CaNaSb in P63/mmc | r²SCAN+rVV10 | density: 3.67 g/cc | ΔE vs. competing phases: 14 meV per atom | cohesive energy per atom: 2.99 eV per atom
AuNiSr4 in Pmc21 | r²SCAN | total magnetic moment per atom: 0.0 μB per atom